Calculations on the reaction Ta(NMe2)5 → Ta(NMe2)4* + NMe2* (Ta(NMe2)5 = pentakis(dimethylamido)tantalum) at a full inhibitor layer of bis(dimethylamino)dimethylsilane (bound by SiMe2(NMe2)2 → SiC4H12N* + C2H6N*; 1.3 per nm²) on pristine W(110) (cell footprint 1.48 nm²) with r2SCAN+rVV10 (remark: the inhibitors move aside, over an unknown barrier) yield a Bader charge on the reacting W atom in the transition state of 0.26 e, a Bader charge on the reacting Ta atom in the transition state of 2.49 e and a Bader charge on the reacting N atom in the transition state of -1.17 e.